The reaction Ge2H6(g) + H* → GeH3* + GeH4(g) (exchange with a surface group; the molecule's Ge atom gives one of its own H atoms to the leaving group, and takes the surface's) at a surface Si atom that is rebonded to a step on stepped Si(001)-2x1:H surface, SB steps, rebonded edge structure (4.73 nm² surface cell) was studied in ωB97M-V//r2SCAN+rVV10 with a CCSD(T) cluster correction (remark: not checked against measurements), where its E_ads before reaction (negative = bound) equals -0.49 eV, its reaction energy ΔE, separated reactants → separated products equals -0.17 eV, its energy of the adsorbed products relative to the separated reactants, before desorption equals -0.47 eV and its product desorption energy equals 0.30 eV.